Calculated properties

Task: estimate the G0W0@ωB97X-D3(BJ)//ωB97X-D3(BJ) result for gaseous FeF(CO) (name: carbonylfluoroiron) (remark: not checked against measurements).
Answer: binding energy of occupied level 7 counted down from the HOMO, degenerate levels counted once 13.4 eV, binding energy of occupied level 8 counted down from the HOMO, degenerate levels counted once 16.5 eV, binding energy of occupied level 9 counted down from the HOMO, degenerate levels counted once 16.5 eV, binding energy of occupied level 10 counted down from the HOMO, degenerate levels counted once 19.7 eV, binding energy of occupied level 11 counted down from the HOMO, degenerate levels counted once 33.7 eV and binding energy of occupied level 12 counted down from the HOMO, degenerate levels counted once 35.4 eV

Q: What does HISS give for H at an interstitial site near the interface between the MoS2 monolayer and its amorphous Al2O3 overlayer (6.5 Å into the amorphous Al2O3 from interface 1, bonded to 1 O at charge +1, bonded to 2 Al at charge -1, Fermi level at the VBM of monolayer MoS2, against H2 molecules) (remark: one site in one model; not checked against measurements)?
A: The formation energy of the +1 charge state is -2.08 eV.

Q: What does DFT-HSE06 give for Si on C's site next to interstitial O in 4H-SiC [P63mc] (4H polytype, charge -1, spin 1/2, on the hexagonal site of C, about Cs symmetry, nucleus: Si with 1 O at 1.82 Å, 3 C at 1.89 to 1.90 Å and 1 Si at 2.24 Å, 2.24 Å from the atom with the most spin) (remark: this charge is never the stable one)?
A: The Voronoi spin population of the atom is 0.163 electrons, the s-projected spin magnetization within the atom's PAW sphere is 0.009 electrons, the net p-electron spin within the atom's projector augmented-wave sphere is 0.063 electrons and the d-orbital spin population in the atom's PAW sphere is 0.015 electrons.

Task: estimate the optB86b-vdW on r²SCAN geometries result for vacancy-mediated migration of Si in V2N (divanadium nitride) [P-31m] (on the V sublattice, in a pair with one V vacancy) (remark: not checked against measurements).
Answer: binding energy of the solute–vacancy pair (positive values mean binding) 0.61 eV

Q: What does HSE06-D3(BJ)//r²SCAN+rVV10 give for the etch step F(g) → F (on its neighbour Ge), with none of the surface's bonds parted (the first reaction of F• near the Ge-Ge back bond of (*Ge)2GeBr2; once the site has reacted with 1 Br2) on Ge(100)-(2×1), with one Br on each dimer atom (1.28 nm² cell) (remark: this method missed its lab check on barriers; a barrierless path may exist; another bond may react more easily; includes the strain of a crowded layer; its electronic state is in doubt; one ligand starts as a bridge to another atom; semilocal DFT tends to lower or remove radicals' barriers; the etchant has already bound at the start; the saddle may be that of another motion)?
A: The Ea from the initial state of the path is 0.33 eV and the energy of the transition state relative to the isolated reactants is -2.07 eV.

Task: estimate the HISS result for the oxygen vacancy with an added hydrogen atom near the interface of Al2SiO5 deposited on GaN(0001) (N-face (000-1) GaN/a-Al2SiO5 interface 2, 1.1 Å into the Al2SiO5) (remark: one site in one model; a lower structure may be missing; the passivant doesn't stay bonded at the defect; includes a wider rearrangement of the stack; its depth differs with its charge; not checked against measurements).
Answer: energy gain upon attaching an isolated hydrogen atom with the electron chemical potential at the VBM of GaN 6.05 eV and H binding energy Eb (free-atom reference, positive if bound, EF at GaN midgap) 4.02 eV

Task: estimate the optB88-vdW//rev-vdW-DF2 result for the reaction Ni(iPr-amd)2* → Ni(CH3CH(CH3)NC(CH2)NCH(CH3)CH3)(iPr-amd)* + H* on Ni/Si-terminated NiSi(111) precovered with 0.6 iPr-amd per nm² (1.54 nm² cell, iPr-amd: N,N'-diisopropylacetamidinate) (remark: the same calculation in rev-vdW-DF2 missed its lab check on clean surfaces' barriers; the clean surface was searched harder than the layer; it binds differently on the clean surface).
Answer: change in apparent activation energy relative to the clean surface, both measured from the gas phase 1.24 eV

Q: What does r²SCAN+rVV10 give for GaEt3 adsorbed on bare AlN(10-10) (coverage 1.08 per nm², intact) (remark: not checked against measurements; at best metastable, as a reacted form is lower in r2SCAN+rVV10)?
A: The electronic adsorption energy ΔE_ads, exothermic negative is -2.82 eV.

Q: What does r²SCAN-D4//ωB97X-D3(BJ) give for the gas-phase reaction Ru(C2H5)Cp(CO)2 + SiCl(OSiH3)3 → Ru(C2H5)Cl(CO)2 + Si(OSiH3)3(cyclo[CHCHCHCHCH]) (second reactant: a molecular model of a chloride; surface modeled: silica) (remark: not checked against measurements)?
A: The 298 K reaction enthalpy is 157.3 kJ/mol.

Task: estimate the harmonic transition-state theory on r²SCAN+rVV10//rev-vdW-DF2 result for the reaction Ni(CH2CHCH2)2* → Ni(CH2CHCH2)* + CH2CHCH2* on Ni-terminated δ-Ni2Si(100) (axes b < a < c) precovered with 6.7 CH3 per nm² (surface cell area 1.05 nm²) (remark: the same calculation in rev-vdW-DF2 missed its lab check on clean surfaces' barriers; the layer rearranges into a higher form than its reference, and a lower one may exist; DFT didn't follow the whole path; may be too fast, as any rise to the separated fragments isn't counted).
Answer: log10 k_fwd (s⁻¹) at 200 °C -4.5, log10 k_fwd (s⁻¹) at 300 °C -1.7, log10 k_fwd (s⁻¹) at 400 °C 0.2 and common logarithm of the reaction probability per surface collision from the gas phase at 300 °C, layer blocking not included -13.8

Q: What does DFT-r2SCAN give for an O atom (neighbours In at 2.08 Å (which has 4 O), Ga at 2.10 Å (4 O), Ga at 2.15 Å (5 O), In at 2.24 Å (6 O); 2.33 Å from the defect) at an O vacancy with one H 3.6 Å away (charge 0; as H on metal; the missing O was bonded to 1 In, 1 Ga and 1 Zn; the metals nearest to the vacant site are In at 1.9 Å, In at 2.0 Å, In at 2.1 Å, In at 3.3 Å and In at 3.8 Å) in amorphous oxide with a metal composition of In:Ga:Zn = 2:1:2 (remark: not checked against measurements; a learned potential made the glass; this form is never the stable one in HSE06)?
A: The ¹⁷O isotropic hfcc is -29.2 MHz, the smallest-magnitude ¹⁷O A-tensor principal component is -16.8 MHz, the oxygen-17 principal hyperfine parameter A of intermediate magnitude is -16.9 MHz and the principal ¹⁷O HFCC (largest in magnitude) is -53.8 MHz.

Task: estimate the DFT-PBEsol result for wurtzite ZnS alloyed with Mg at 41.7% of the cation sites (stress-free, one Zn28Mg20S48 SQS, homogeneous ferroelectric reversal along the path through the layered-hexagonal nonpolar reference).
Answer: half of the polarisation reversal 2P_s along the c-axis 60.4 μC/cm²

Task: estimate the DD-RSH-CAM result for Bi at the Se position in antimonselite (antimony(III) selenide) (4c Wyckoff site, 3 Sb neighbors, mean distance 2.87 Å) (remark: a lower state may be missing; this method missed its lab check).
Answer: most positive stable charge state 1 e

Q: What does transition-state theory with Eckart tunneling on ωB97M-V//ωB97X-D3(BJ) give for the gas-phase formation of WO2BrCl and HCl from WO2Cl2 and HBr by protonolysis (remark: this method missed its lab check on rates)?
A: The common logarithm of the high-pressure limiting rate coefficient in cm³ molecule⁻¹ s⁻¹ at 100 °C is -21.8, the common logarithm of the high-pressure limiting rate coefficient in cm³ molecule⁻¹ s⁻¹ at 200 °C is -20.0, the common logarithm of the high-pressure limiting rate coefficient in cm³ molecule⁻¹ s⁻¹ at 300 °C is -18.8 and the common logarithm of the high-pressure limiting rate coefficient in cm³ molecule⁻¹ s⁻¹ at 400 °C is -18.0.

Q: What does r²SCAN+rVV10 give for the reaction S-H* + SiH3(NiPr2) → S-SiH3* + HNiPr2 (first ligand exchange) on zinc-blende ZnS(110), with one H2S for each top Zn, a third of them split into SH and H (1.22 nm² cell) (remark: the reference surface relaxed to a lower form)?
A: The Bader charge of the reacting H atom at the transition state is 0.24 e, the Bader charge of the reacting Si atom at the transition state is 2.87 e and the Bader charge of the reacting N atom at the transition state is -1.45 e.

Task: estimate the r²SCAN ΔSCF result for Zn on Ga's site next to a vacancy of As in zinc-blende GaAs [F-43m] (charge +2, atom: Ga with 3 As at 2.39 to 2.40 Å, 3.0 Å from the defect) (remark: such values missed their lab check, which had only other elements; one k-point can split like atoms by about 0.3 eV).
Answer: Ga 2p initial-state CLS vs. defect-free bulk 1.05 eV

Q: What does r²SCAN molecular dynamics give for one impact of a neutral 5 eV H atom on (2×1)-reconstructed silicon (100) surface with one hydrogen atom bonded to each dimer atom (θi = 0°, b = 1.92 Å from Si at −1.2 Å and 0.14 Å from Si at −2.5 Å relative to the top, T_slab = 0 K, depth positive below the host's top atom and negative above) (remark: one trajectory, not a mean)?
A: The increase in potential energy at t = 76.6 fs is 0.50 eV.

Task: estimate the HSE06 on r²SCAN geometries result for an O atom (bonded to 3 Ga at 1.84 to 1.91 Å) (the highest in coupling of 3 such) in amorphous oxide with a metal composition of In:Ga:Zn = 1:4:1 (quenched structure 4, no defects) (remark: such values missed their lab check; a learned potential made the glass).
Answer: ¹⁷O quadrupole coupling C_Q (eQV_zz/h) 6.66 MHz

Task: estimate the RPBE//r²SCAN+rVV10 result for the etch step *TaCl + *Cl → TaCl2(g) (the Ta is an adatom, and takes Cl from the terrace) on Ta(110) with 0.8 Cl/nm² on the terrace (1.23 nm² surface cell) (remark: not checked against measurements; its electronic state is in doubt; the product is barely a minimum).
Answer: E_rxn to the adsorbed product state 0.18 eV

Q: What does r²SCAN+rVV10 give for the band of the C-C stretch of CH3 bonded to C (mixed with the C-C stretch of CH2 bonded to C and Si; one mode per cell) at the reacting site after the step O-H* + Si(nPr)Cl3 → O-Si(nPr)Cl2* + HCl on α-cristobalite SiO2(101) with 4.9 single silanols per nm² (1.6 nm² cell) (remark: such values missed their lab check in r2SCAN+rVV10; the product may have lower forms)?
A: The harmonic frequency is 1047 cm-1 and the harmonic freq. (deuterated, H → D) is 866 cm-1.

Q: What does LAK ΔSCF on r²SCAN geometries give for an O atom (bonded to 3 Hf at 2.01 to 2.12 Å; 2.9 Å from the defect's centre; 3.4 Å into the monoclinic HfO2(001) from the electrode's outer plane) at N on O's site (1.7 Å into the monoclinic HfO2(001) from the electrode's outer plane) in a stack of monoclinic HfO2(001) between Ti3AlC(001) electrodes (remark: atoms' shifts narrowly missed their lab check; one small model of the interface; atoms move off their sites; the stack's own moments are left out)?
A: The O 1s chemical shift relative to the same atom in the absence of the defect is -0.14 eV.

Q: What does RPBE give for a single tin adatom at a close-packed step of Ag(100) (remark: the same calculation in r2SCAN+rVV10 missed its lab check on barriers)?
A: The terrace migration energy for hopping, upper terrace is 0.561 eV, the ledge diffusion barrier, hopping at the foot of the step is 0.288 eV, the Ea for step descent by hopping (initial state at the upper step edge) is 0.837 eV, the saddle-point energy for hopping down the step relative to the terrace-diffusion saddle point is 0.303 eV, the energy barrier for an adatom at the upper step edge to descend by exchange with a step-edge atom is 0.258 eV and the Ehrlich–Schwoebel barrier for exchange (step-descent saddle energy minus terrace saddle energy) is -0.275 eV.

Q: What does HISS give for oxygen vacancy (V_O) in the vicinity of the HfO2/Ge(001) interface (0.2 Å into the amorphous HfO2 from interface 2, the lower (001) face of Ge against HfO2, at a site bonded to 2 Ge + 1 Hf) (remark: one site in one model; includes a wider rearrangement of the stack; the carrier is trapped on other atoms nearby; a lower structure may be missing; the same calculation in HSE06 missed its lab check)?
A: The effective correlation energy U_eff at charge state +1 is -1.17 eV.

Q: What does DFT-r2SCAN give for Ti migration by the interstitial mechanism in TaN [P-62m] (remark: not checked against measurements; may not be converged with the cell's size)?
A: The formation energy of the highest transition state for Ti migration, referenced to bulk Ti is 9.56 eV.

Q: What does LAK on r²SCAN geometries give for GaSb (F-43m) at a substitutional Ge doping level of 5.5×10²⁰ cm⁻³ (Ga-site dopant fraction x = 3.12%) (neutral dopants in a periodic supercell, lattice constants fixed at the undoped r2SCAN+rVV10 values, without SOC) (remark: not checked against measurements)?
A: The L-valley energy relative to the conduction band minimum in the undoped host is 0.126 eV, the doping-induced shift of the L valley relative to the conduction band edge is 0.019 eV, the energy separation of the Δ valley at 0.81 ΓX from the conduction band edge in the undoped material is 0.455 eV and the change in E_valley − Ec on doping for the conduction valley at k = 0.81 ΓX is 0.052 eV.

Q: What does optB86b-vdW on r²SCAN geometries give for Ir at the Si position in TiSi2 (titanium disilicide) [Cmcm] (most favorable crystallographically distinct site) (remark: not checked against measurements)?
A: The dissolution energy of Ir with elemental bulk Ir and Si as reference states is -0.44 eV.

Task: estimate the DFT-HSE06 result for interstitial H in amorphous In-Ga-Mg oxide (In:Ga:Mg = 1:1:1) (mean over sites) (remark: a learned potential made the glass; not checked against measurements; only 9 of 18 sites gave a value; a larger cell would probably lower r2SCAN's barrier at some sites).
Answer: lowest Eb, metal-bound H → OH, single hop, charge -1 1.15 eV

Task: estimate the r²SCAN+rVV10 result for the band of the umbrella of CH3 bonded to N (mixed with the antisymmetric deformation of CH3 bonded to N; 10 modes per cell) at the reacting site after the step Ta(NMe2)5 → Ta(NMe2)4* + NMe2* on bare (0001)-oriented Ru (cell area 1.0 nm²) (remark: such values missed their lab check in r2SCAN+rVV10; the product may have lower forms).
Answer: harmonic wavenumber of the lowest mode in the band 1393 cm-1 and highest harmonic frequency in the band 1452 cm-1

Q: What does r²SCAN+rVV10 on rev-vdW-DF2 geometries give for an ordered monolayer of the phosphonic acid C11H25O4P (R-PO(OH)2 → RPO3H* + ½ H2, R = 11-hydroxyundecyl) on Pt(111) (clean surface) (coverage 4.28 molecules nm⁻², 2 per surface cell) (remark: not checked against measurements)?
A: The reaction energy per molecule relative to the uncoated surface and gas-phase molecules (negative = favorable) is -1.96 eV and the bare-surface work function Φ0 is 5.84 eV.

Task: estimate the rev-vdW-DF2 result for the band of the Si-O stretch of O bonded to Hf and Si (one mode per cell) at the reacting site after the step O-H* + SiH3(NSi2H6) → O-SiH3* + disilazane on HfO2(-111) (monoclinic, hydroxylated, terminal OH 2.3/nm², bridging OH 2.3/nm²) (cell area 1.3 nm²) (remark: such values missed their lab check in r2SCAN+rVV10; the product may have lower forms).
Answer: harmonic frequency 840 cm-1

Q: What does HSE06 on r²SCAN geometries give for a Ga atom (bonded to 4 O at 1.81 to 1.90 Å) in a-Ga2O3 (quenched structure 7, no defects) (remark: such values missed their lab check; a learned potential made the glass)?
A: The ⁷¹Ga quadrupole coupling constant (C_Q) is 15.9 MHz.

Task: estimate the r²SCAN+rVV10 result for H (one atom) on suspended graphene with a 21.8° tilt boundary of pentagons and heptagons (in the landing configuration).
Answer: highest harmonic vibrational frequency of the guest (sheet fixed) 2761 cm-1, 2nd highest harmonic vibrational frequency of the guest (sheet fixed) 1145 cm-1 and 3rd highest guest harmonic frequency in the rigid-membrane approximation 1048 cm-1